Simulation summary

We ran optB88-vdW on the neutral V_Se defect (site 2 of 4) in monoclinic BaGe3Se4 [Pm] (32-atom cell, from the pure elements) (remark: doubtful: it includes the strain energy of another functional's geometry) and found that its formation energy is 2.63 eV.
We ran DFT (PBEsol) on the neutral Hf_Ru defect in cubic HfRu3C [Pm-3m] (40-atom cell, from the pure elements) and found that its formation energy is 1.14 eV.
When a neutral S vacancy in Zn6S2Se3Te [P-4m2] (24-atom cell, from the pure elements) is calculated with PET-OMAD-S+D3(BJ) (machine-learned potential), the formation energy is 3.70 eV.
We ran mBEEF on the neutral V_Ge defect (site 4 of 4) in monoclinic Ge2Si [P21] (24-atom cell, Si-rich) (remark: doubtful: it includes the strain energy of another functional's geometry) and found that its formation energy is 2.96 eV.
When the neutral V_Si defect (next to 3 Ge and 1 Si) in tetragonal ordered Ge0.375Si0.625 [I-42m] (64-atom cell, Ge-rich) is calculated with SevenNet-0 (machine-learned potential), the formation energy is 1.60 eV.
When the neutral N_C defect in trigonal Nb4MoCN4 [P3m1] (40-atom cell, from the pure elements) is calculated with MS-PBEl (remark: doubtful: it includes the strain energy of another functional's geometry), the formation energy is -0.82 eV.
When a neutral Sn vacancy in Ag2SnTe3 [Cc] (36-atom cell, from the pure elements) is calculated with DFT (PBEsol), the formation energy is 1.89 eV.
We ran DFT (PBEsol) on the neutral S_Te defect in trigonal Hf3S5Te [P31m] (54-atom cell, from the pure elements) (remark: doubtful: it includes the strain energy of another functional's geometry) and found that its formation energy is -1.18 eV.
When a neutral Se-on-S antisite (site 2 of 2) in Pb8S4Se3Te [P-1] (32-atom cell, from the pure elements) is calculated with DFT (PBEsol), the formation energy is 0.06 eV.
When the neutral V_Mn defect in tetragonal MnRh5Cu2 [I4/mmm] (32-atom cell, from the pure elements) is calculated with DFT (r2SCAN), the formation energy is 2.86 eV.
When the neutral V_O defect (site 4 of 5) in monoclinic Na2UTe2O10 [C2/m] (30-atom cell, from the pure elements) is calculated with DFT (r2SCAN), the formation energy is 1.80 eV.
We ran PET-OMat-S (machine-learned potential) on a neutral Ir vacancy in LaIrAl [Pnma] (24-atom cell, from the pure elements) and found that its formation energy is 2.11 eV.